## BaSrNi2Ru2Ge4 [C222]
DFT-PBEsol results
lowest optical phonon frequency at Γ (imaginary shown as negative): 90.12 1/cm